First-principles data

Q: What does HSE06 (partly with r2SCAN force constants) + T-matrix and Boltzmann transport give for an arsenic-for-oxygen substitution in sapphire (Al2O3) (neutral, 1 unpaired electron, 1e20 defects/cm³) (remark: the same calculation in r2SCAN missed its lab check; leaves out scattering by the defect's spin or reorientation)?
A: The mode-averaged phonon-defect scattering rate at ν = 2 THz is 3.2 ns⁻¹, the mode-averaged phonon-defect scattering rate at ν = 3 THz is 60 ns⁻¹, the mode-averaged phonon-defect scattering rate at ν = 4 THz is 160 ns⁻¹, the mode-averaged phonon-defect scattering rate at ν = 6 THz is 250 ns⁻¹, the mode-averaged phonon-defect scattering rate at ν = 8 THz is 200 ns⁻¹ and the mode-averaged phonon-defect scattering rate at ν = 12 THz is 220 ns⁻¹.

Task: estimate the r2SCAN + T-matrix and Boltzmann transport result for a chromium-for-zinc substitution in ZnInGaO4 (R3m) (ordered model, charge +2, 2 unpaired electrons, no free-carrier scattering, 1e20 defects/cm³) (remark: this method missed its lab check on dopants that give free carriers; the defect's scattering is probably a little low; leaves out scattering by the defect's spin or reorientation; the real, disordered material conducts heat much less well).
Answer: mode-averaged phonon-defect scattering rate at ν = 0.5 THz 0.016 ns⁻¹ and mode-averaged phonon-defect scattering rate at ν = 1.5 THz 3.3 ns⁻¹

Task: estimate the r2SCAN + T-matrix and Boltzmann transport result for a manganese-for-gallium substitution in beta-Ga2O3 (C2/m) (octahedral Ga site, neutral, 4 unpaired electrons, 1e20 defects/cm³) (remark: this method missed its lab check; leaves out scattering by the defect's spin or reorientation).
Answer: mode-averaged phonon-defect scattering rate at ν = 1.5 THz 3.4 ns⁻¹, mode-averaged phonon-defect scattering rate at ν = 2 THz 13 ns⁻¹, mode-averaged phonon-defect scattering rate at ν = 3 THz 28 ns⁻¹, mode-averaged phonon-defect scattering rate at ν = 4 THz 22 ns⁻¹ and mode-averaged phonon-defect scattering rate at ν = 6 THz 24 ns⁻¹